First-principles data

## Si₇C (P3m1, trigonal), +1.6% uniaxial deformation along [112̄0]
DFT-PBE results
V/N: 18.0 A^3/atom

## ScPb₂NbO₆ (Pmm2, orthorhombic), +1.6% uniaxial deformation along [010]
DFT (LDA) results
hole eff. mass (directional harmonic avg.): 0.494 m_0
E_strained − E_unstrained: 2.314 meV/atom
uniaxial stress σ (positive in tension): 3.422 GPa